DFT results

formula & case & theory & remark & QTAIM (Bader) charge of the reacting Ru atom at the transition state [e] & QTAIM (Bader) charge of the reacting Mo atom at the transition state [e] & QTAIM (Bader) charge of the reacting O atom at the transition state [e] \\
\hline
bare Ru(0001) surface & reaction MoO2Cl2 → MoOCl2* + O* (dissociative adsorption), 1.01 nm² cell & r2SCAN+rVV10 & the saddle covers only a later part of the step; the saddle may be that of another motion & 0.11 & 1.61 & -0.91 \\